crystal	symmetry	case	functional	electron affinity [eV]	lab value
SiO2(0 1 0) surface	Cc, no. 9	slab thickness = 4.4 Å	HSE06@PBE	2.42	SiO2 (phase not stated): electron affinity = 0.9 eV
GeS2(0001) surface	P3221, no. 154	slab thickness = 9.2 Å	PBE	4.84	-
WMoTe4	C2/m	sheet, 1 layer	SCAN	3.66	-
GeCrTe3	R-3	sheet, 2 layers	LDA	4.89	-
SnGeO4	P21/c	(010) surface, 7.0 Å film	HSE03	6.00	-
Al2Si2O7	-	(001)-cut slab, roughly 9 angstroms thick, using the ordered phase's crystallographic axes, outermost aluminum atoms replaced by indium	PBEsol	2.93	-
wurtzite BP(10-10) surface	-	slab thickness = 8.3 Å	PBE+D4	4.47	-
CdSb2(1 0 0) surface	Pna21, no. 33	slab thickness = 17.0 Å	r2SCAN	3.52	-